crystal, system, theory, Si-Si WBO (bond to leaving group), partial charge on the central Si from IAO population analysis [e], partial charge on the leaving silicon from intrinsic atomic orbital analysis [e]
"third transition state in the aqueous cleavage of the Si-Si bond of SiF-Si at a corner of a ten-atom cage cut from silicon and capped with H, as on a (111) face (a cluster model of silicon) by HF", "3 further explicit waters, etchant at 1 mol/L, associative path; at this point: H transfer", ωB97M-V/SMD//B3LYP-D4, 0.04, 1.13, -0.29